DFT results

NiCu4Zn [P-6], (0001) surface by r2SCAN (remark: on the NiCuZn side of (0001), nearest to Ni) => r2SCAN activation energy for dissociation of adsorbed H2 0.11 eV, transition-state (TS) energy for H2 splitting at the r2SCAN level -0.29 eV, energy of dissociatively adsorbed H2 with adjacent fragments, using the r²SCAN functional -0.74 eV
TlCu7Pd24S14 (thallium copper palladium sulfide) [Cm], (001) surface plane by r2SCAN (remark: on the TlPd2 side of (001), next to Pd) => r2SCAN activation energy for dissociation of adsorbed H2 0.34 eV, transition-state (TS) energy for H2 splitting at the r2SCAN level -0.16 eV, energy of dissociatively adsorbed H2 with adjacent fragments, using the r²SCAN functional -0.32 eV
NiCu6Ge [P4/mmm], (112) surface by r2SCAN (remark: on (112), next to Ni) => r2SCAN activation energy for dissociation of adsorbed H2 0.08 eV, transition-state (TS) energy for H2 splitting at the r2SCAN level -0.53 eV
Sr2ThO4 [Pbam], (111) surface by r2SCAN (remark: on (111), next to O, Sr and Th) => r2SCAN activation energy for dissociation of adsorbed H2 0.03 eV, transition-state (TS) energy for H2 splitting at the r2SCAN level -0.13 eV, energy of dissociatively adsorbed H2 with adjacent fragments, using the r²SCAN functional -0.65 eV
Y9RhTe8 (yttrium rhodium telluride) [R-3], (2-1-16) surface plane by r2SCAN (remark: on (2−1−16), next to Rh and Y) => r2SCAN activation energy for dissociation of adsorbed H2 0.15 eV, transition-state (TS) energy for H2 splitting at the r2SCAN level -0.08 eV, energy of dissociatively adsorbed H2 with adjacent fragments, using the r²SCAN functional -0.75 eV
MoGaAl [Amm2], (001) surface by r2SCAN (remark: on the Al side of (001), next to Mo) => r2SCAN activation energy for dissociation of adsorbed H2 0.10 eV, energy of dissociatively adsorbed H2 with adjacent fragments, using the r²SCAN functional -0.73 eV, transition-state (TS) energy for H2 splitting at the r2SCAN level -0.62 eV
TlCu6Pd25S14 [Cm], (001) surface by r2SCAN (remark: on the TlPd2 side of (001), next to Pd) => r2SCAN activation energy for dissociation of adsorbed H2 0.43 eV, transition-state (TS) energy for H2 splitting at the r2SCAN level -0.06 eV, energy of dissociatively adsorbed H2 with adjacent fragments, using the r²SCAN functional -0.07 eV
TiNi15Cu14H16 (titanium nickel copper hydride) [P4], (001) surface plane by r2SCAN (remark: on the second side of (001), next to Ni) => r2SCAN activation energy for dissociation of adsorbed H2 0.51 eV, H2 dissociation barrier starting from the gas-phase molecule at the r2SCAN level 0.27 eV, energy of dissociatively adsorbed H2 with adjacent fragments, using the r²SCAN functional 0.22 eV, transition-state (TS) energy for H2 splitting at the r2SCAN level 0.27 eV
La5Al4Br4 [I4/mcm], (001) surface by r2SCAN (remark: on (001), nearest to La) => r2SCAN activation energy for dissociation of adsorbed H2 0.18 eV, H2 dissociation barrier starting from the gas-phase molecule at the r2SCAN level 0.08 eV, transition-state (TS) energy for H2 splitting at the r2SCAN level 0.08 eV
Rh7PdZn6Te (rhodium palladium zinc telluride) [P3m1], (0001) surface plane by r2SCAN (remark: on the second side of (0001), next to Rh) => r2SCAN activation energy for dissociation of adsorbed H2 0.14 eV, energy of dissociatively adsorbed H2 with adjacent fragments, using the r²SCAN functional -1.09 eV, transition-state (TS) energy for H2 splitting at the r2SCAN level -0.74 eV
AlTi7N8 [Fm-3m], (100) surface by r2SCAN (remark: on the AlTi3N4 side of (100), next to N and Ti) => r2SCAN activation energy for dissociation of adsorbed H2 0.85 eV, H2 dissociation barrier starting from the gas-phase molecule at the r2SCAN level 0.69 eV, energy of dissociatively adsorbed H2 with adjacent fragments, using the r²SCAN functional 0.54 eV, transition-state (TS) energy for H2 splitting at the r2SCAN level 0.69 eV
RhTi3V4S14 (rhodium titanium vanadium sulfide) [P3], (0001) surface plane by r2SCAN (remark: on the Rh side of (0001), next to Rh) => r2SCAN activation energy for dissociation of adsorbed H2 0.32 eV, transition-state (TS) energy for H2 splitting at the r2SCAN level -0.06 eV, energy of dissociatively adsorbed H2 with adjacent fragments, using the r²SCAN functional -0.33 eV
Mg3B2O2 [R-3m], (10-17) surface by r2SCAN (remark: on (10−17), next to Mg) => r2SCAN activation energy for dissociation of adsorbed H2 0.06 eV, transition-state (TS) energy for H2 splitting at the r2SCAN level -0.19 eV
CaVO2 (calcium vanadium oxide) [R-3m], (10-14) surface plane by r2SCAN (remark: on (10−14), nearest to V) => r2SCAN activation energy for dissociation of adsorbed H2 1.23 eV, H2 dissociation barrier starting from the gas-phase molecule at the r2SCAN level 0.98 eV, energy of dissociatively adsorbed H2 with adjacent fragments, using the r²SCAN functional -0.05 eV, transition-state (TS) energy for H2 splitting at the r2SCAN level 0.98 eV
La5Au2Bi3Sb2 [R3m], (01-111) surface by r2SCAN (remark: on the LaAu side of (0 1 −1 11), next to Au, La and Sb) => r2SCAN activation energy for dissociation of adsorbed H2 0.66 eV, H2 dissociation barrier starting from the gas-phase molecule at the r2SCAN level 0.53 eV, energy of dissociatively adsorbed H2 with adjacent fragments, using the r²SCAN functional 0.37 eV, transition-state (TS) energy for H2 splitting at the r2SCAN level 0.53 eV
Ba2GeSiN4 [Cmc21], (010) surface by r2SCAN (remark: on (010), next to Ba and N) => r2SCAN activation energy for dissociation of adsorbed H2 0.04 eV, transition-state (TS) energy for H2 splitting at the r2SCAN level -0.07 eV, energy of dissociatively adsorbed H2 with adjacent fragments, using the r²SCAN functional -0.43 eV
Sm2Mg2NiCuBi4 (01-18) surface [R3m] by r2SCAN (remark: on the second side of (01−18), next to Ni) => r2SCAN activation energy for dissociation of adsorbed H2 0.03 eV, transition-state (TS) energy for H2 splitting at the r2SCAN level -0.56 eV
perovskite gadolinium nickelate (121) surface [Pnma] by r2SCAN (remark: on (121), next to Ni and O) => r2SCAN activation energy for dissociation of adsorbed H2 0.44 eV, H2 dissociation barrier starting from the gas-phase molecule at the r2SCAN level 0.31 eV, energy of dissociatively adsorbed H2 with adjacent fragments, using the r²SCAN functional -1.34 eV, transition-state (TS) energy for H2 splitting at the r2SCAN level 0.31 eV
Nb5S4 [I4/m], (110) surface by r2SCAN (remark: on (110), next to Nb) => r2SCAN activation energy for dissociation of adsorbed H2 0.36 eV, transition-state (TS) energy for H2 splitting at the r2SCAN level 0.02 eV, energy of dissociatively adsorbed H2 with adjacent fragments, using the r²SCAN functional -0.13 eV
CdIn2SnAs4 (cadmium indium tin arsenide) [I-42m], (102) surface plane by r2SCAN (remark: on (102), next to As and In) => r2SCAN activation energy for dissociation of adsorbed H2 0.81 eV, H2 dissociation barrier starting from the gas-phase molecule at the r2SCAN level 0.76 eV, energy of dissociatively adsorbed H2 with adjacent fragments, using the r²SCAN functional -0.07 eV, transition-state (TS) energy for H2 splitting at the r2SCAN level 0.76 eV
NbGaGe (niobium gallium germanide) [Cmcm], (131) surface plane by r2SCAN (remark: on (131), next to Nb) => r2SCAN activation energy for dissociation of adsorbed H2 0.21 eV, transition-state (TS) energy for H2 splitting at the r2SCAN level -0.40 eV, energy of dissociatively adsorbed H2 with adjacent fragments, using the r²SCAN functional -0.67 eV
half-Heusler TiIrAs (110) surface [F-43m] by r2SCAN (remark: on (110), next to Ir and Ti) => r2SCAN activation energy for dissociation of adsorbed H2 0.10 eV, transition-state (TS) energy for H2 splitting at the r2SCAN level -0.26 eV, energy of dissociatively adsorbed H2 with adjacent fragments, using the r²SCAN functional -1.29 eV
ruthenium monophosphide (111) surface [P213] by r2SCAN (remark: on the Ru side of (111), next to Ru) => r2SCAN activation energy for dissociation of adsorbed H2 0.10 eV, energy of dissociatively adsorbed H2 with adjacent fragments, using the r²SCAN functional -0.71 eV, transition-state (TS) energy for H2 splitting at the r2SCAN level -0.52 eV
Co2GeAs (101) surface [Pmn21] by r2SCAN (remark: on the Ge side of (101), next to Co) => r2SCAN activation energy for dissociation of adsorbed H2 0.04 eV, transition-state (TS) energy for H2 splitting at the r2SCAN level -0.36 eV, energy of dissociatively adsorbed H2 with adjacent fragments, using the r²SCAN functional -0.36 eV
Y4Ga2O9 (yttrium gallium oxide) [P21/c], (10-1) surface plane by r2SCAN (remark: on (10−1), nearest to Ga and O) => r2SCAN activation energy for dissociation of adsorbed H2 0.11 eV, transition-state (TS) energy for H2 splitting at the r2SCAN level -0.05 eV
BaTiN2 [P21/c], (100) surface by r2SCAN (remark: on (100), next to Ba and N) => r2SCAN activation energy for dissociation of adsorbed H2 0.10 eV, energy of dissociatively adsorbed H2 with adjacent fragments, using the r²SCAN functional -0.34 eV, transition-state (TS) energy for H2 splitting at the r2SCAN level -0.02 eV
intermetallic HfSn2 (311) surface [Fddd] by r2SCAN (remark: on (311), next to Hf) => r2SCAN activation energy for dissociation of adsorbed H2 0.40 eV, transition-state (TS) energy for H2 splitting at the r2SCAN level -0.09 eV
intermetallic Rh3PdIn4 (101) surface [I4/mmm] by r2SCAN (remark: on the RhPdIn2 side of (101), next to Rh) => r2SCAN activation energy for dissociation of adsorbed H2 0.02 eV, transition-state (TS) energy for H2 splitting at the r2SCAN level -0.22 eV
cation-ordered orthorhombic zinc titanium nitride (100) surface by r2SCAN (remark: on (100), next to N and Ti) => r2SCAN activation energy for dissociation of adsorbed H2 0.21 eV, transition-state (TS) energy for H2 splitting at the r2SCAN level -0.17 eV, energy of dissociatively adsorbed H2 with adjacent fragments, using the r²SCAN functional -1.09 eV
Sc4SeS4 (103) surface [P-1] by r2SCAN (remark: on (103), next to Sc and Se) => r2SCAN activation energy for dissociation of adsorbed H2 1.57 eV, H2 dissociation barrier starting from the gas-phase molecule at the r2SCAN level 1.39 eV, energy of dissociatively adsorbed H2 with adjacent fragments, using the r²SCAN functional 1.33 eV, transition-state (TS) energy for H2 splitting at the r2SCAN level 1.39 eV
intermetallic Tb3Pd3Ga8 (100) surface [Imm2] by r2SCAN (remark: on (100), nearest to Tb) => r2SCAN activation energy for dissociation of adsorbed H2 0.18 eV, transition-state (TS) energy for H2 splitting at the r2SCAN level -0.04 eV
RhCdSn [Fddd], (011) surface by r2SCAN (remark: on (011), next to Rh) => r2SCAN activation energy for dissociation of adsorbed H2 0.01 eV, transition-state (TS) energy for H2 splitting at the r2SCAN level -0.39 eV, energy of dissociatively adsorbed H2 with adjacent fragments, using the r²SCAN functional -0.56 eV